DFT results

- AlN (P42/mnm): DFT-PBEsol highest zone-centre vibration of the computed cell 806.1 cm⁻¹